Simulation summary

CaSnSe2F (P4/nmm) was studied in r²SCAN+rVV10, where its first-neighbor distance r(Ca–F) equals 2.34 angstrom and its first-neighbor distance r(Sn–Se) equals 2.53 angstrom.
HfZrPt4Al2 (P-6m2) was studied in DFT (r2SCAN), where its R(450 nm) equals 47 %, its R(550 nm) equals 35 %, its R(633 nm) equals 38 % and its R(650 nm) equals 40 %.
Within r²SCAN shifted to the HSE06 gap, Li3SmY2Se6 (C2/m) is found to have a n(589 nm, E ⊥ ab) of 2.54, a refractive index n along [100] at λ = 589 nm of 2.68 and a refractive index n along [010] at λ = 589 nm of 2.68.
Sc3Nb2C4 (C2/m) was studied in DFT (r2SCAN), where its product of resistivity and electron mean free path along the least favourable axis equals 36.3 ×10⁻¹⁶ Ω m².